compound; symmetry; case; functional; result
ThGeO4; F-43m; no spin; r²SCAN; formation energy from the elements -2.65 eV/atom
InAg5Li2; P4/mmm; -; GGA-PBEsol; 300 K nanowire resistivity for a square cross section 8 nm on a side 13.8 micro-ohm cm